Simulation summary

Within vdW-DF-C09, Ba6N2BiSb (space group P-6m2) is found to have a formation enthalpy of -1.2 eV per atom.